r2SCAN+rVV10 run on Te2O3F2 [P-1] finished: ρ = 5.71 g/cc, energy above the convex hull of competing phases = -20 meV/atom, cohesion energy = 3.76 eV per atom